PBEsol ΔSCF on HSE06 geometries gives a Si atom (bonded to 4 O at 1.61 to 1.75 Å; 2.5 Å from the defect's centre; 4.6 Å into the amorphous SiO2 from the interface at the Si face (0001) of 4H-SiC) at an O vacancy (charge +1; spin moment 1 μB; 5.4 Å into the amorphous SiO2 from the interface at the C face (000-1) of 4H-SiC) in a stack of nitrided SiO2 on the (0001) and (000-1) faces of 4H-SiC (remark: atoms' shifts narrowly missed their lab check; one small model of the interface; the carrier is trapped on other atoms nearby; the frozen core made Si's shifts 12% too large in test molecules; not converged with the cell's size) an initial-state part of the Si 2p shift (relative to the same atom without the defect) of 1.38 eV.

r2SCAN ΔSCF predicts that a pair made of a sodium interstitial defect and a platinum substitutional in diamond cubic elemental silicon (#227) (charge +1, atom: Si with 3 Si at 2.30 to 2.51 Å, 1 Pt at 2.39 Å and 1 Na at 2.58 Å, 2.4 Å from the defect) (remark: such values missed their lab check; the ground state's spin is unsure; one k-point can split like atoms by about 0.3 eV; the frozen core may make Si's shifts 10 to 20% too large) has an initial-state part of the Si 2p shift (relative to the perfect crystal) of 0.66 eV.